[PET-OMAD-S (machine-learned potential)] Al₅PAsSb₃ (010) surface (space group Imm2, no. 44), film 8.4 angstroms in thickness: surface formation energy = 0.66 J m-2
[r²SCAN] Fe₂CoPt₂Ni (110) surface (space group P4mm, no. 99), film 5.6 angstroms in thickness: surface formation energy = 2.21 J m-2
[HSEsol] LiMgBN₂ (100) surface (space group I-4m2, no. 119), film 7.6 angstroms in thickness (remark: doubtful: it includes the strain energy of another functional's geometry): surface formation energy = 0.76 J m-2
[GGA-PBEsol] TiSi₂C₃ (010) surface (space group Imm2, no. 44), film 9.6 angstroms in thickness: surface formation energy = 2.41 J m-2